DFT results

Zr2Ni2Sn(100) surface (P42/mnm, no. 136), t_film = 3.5 Å by PBEsol+DMFT → max. long-lived d moment (PM state) 0.076 Bohr magnetons, largest equal-time local magnetic moment of any d shell 1.043 Bohr magnetons, ratio of the quasiparticle effective mass to the band mass 1.104
Sr2CuZn2Sb3 (P63/mmc, no. 194), neutral Zn self-interstitial, 48-atom simulation cell, with respect to the elemental phases by SevenNet-0 (machine-learned potential) → ΔEf 0.97 eV
Ca3RhIn3Ge2 (P-62m), (10-10) surface, 12.7 Å film by HSE06 hybrid DFT → density of states N(E) averaged over approximately EF ± 0.2 eV 0.518 states/eV per atom
Pd6SnBi2 (Cm, no. 8), Sb on the Sn site, 1 out of 4 by r2SCAN+D3(BJ) → density of states N(E) averaged over approximately EF ± 0.4 eV 0.367 states/eV per atom
iron(III) niobate (C2/m, no. 12), N on the O site (site 2 of 4), 1 out of 24 by r2SCAN meta-GGA (remark: not the ground state) → M_tot per cell 29 Bohr magnetons, max. atomic spin moment ms 4.013 Bohr magnetons
Mo5Al3 (I4/mcm) by PET-MAD-S 1.6 (machine-learned potential) → lowest optical-branch frequency at the BZ center (negative for an imaginary mode) 99.23 cm⁻¹
La3Y2Bi4Sb (Imm2, no. 44) by vdW-DF-C09 → theoretical energy band gap 0.00 eV
Ti5CuAl4 (P4/mmm, no. 123), neutral Al vacancy (site 1 of 2), 40-atom simulation cell, with respect to the elemental phases by GAM (remark: doubtful: it includes the strain energy of another functional's geometry) → ΔEf 4.22 eV
Ti4PdS8 (F-43m, no. 216), neutral Ti vacancy, 52-atom simulation cell, with respect to the elemental phases by r2SCAN+SOC → ΔEf 5.61 eV
SrMoF6(110) surface (I4/m, no. 87), t_film = 8.7 Å by DFT (PBEsol) → surface energy σ 0.23 J/m²
wurtzite gallium phosphide (P63mc, no. 186), Cu on the Ga site, 1 out of 18 by r2SCAN meta-GGA (remark: doubtful) → substitution energy 2.02 eV
Sn3Si4C3 (P1) by r2SCAN meta-GGA → density of states N(E) averaged over approximately EF ± 0.4 eV 0.180 states/eV per atom
Rh2B(001) surface (Pnnm, no. 58), t_film = 7.9 Å by DFT (PBEsol) → density of states N(E) averaged over approximately EF ± 0.2 eV 1.056 states/eV per atom
Ba2Pt (R-3m), (11-20) surface, 9.0 Å film by WC → E_vac − EF 2.26 eV
rocksalt cadmium selenide, Sb on the Se site, 1 out of 27 by r2SCAN meta-GGA (remark: doubtful) → substitution energy 2.25 eV
PdBiAs (P213, no. 198) by SCAN+rVV10 (remark: doubtful: it includes the strain energy of another functional's geometry) → enthalpy of formation -0.25 eV/atom